Ir8Pt (space group I4/mmm), (100) surface, 12.2 Å film / HSE06 / work function 4.7 eV
Hf3PtS4Te4 (space group #10), sheet, 2-layer stack / rVV10 / work function 5.1 eV
Ge2LaNi2Zr(11-20) surface (space group #164), d_slab = 4.2 Å / HISS / work function 3.6 eV
PtU(11-20) surface (space group #166), d_slab = 7.1 Å / HSE06 (remark: doubtful) / work function 3.5 eV